DFT results

IrH(CO)4 + Si2H6 → Ir(SiH3)(CO)4 + SiH4 silylation transition state in the gas phase, singlet reaction channel by ωB97X-D3(BJ) -> order of the additional hydrogen-silicon bond between the two reacting species from Mayer analysis 0.17, total Hirshfeld charge of the reactant 1 fragment 0.40 e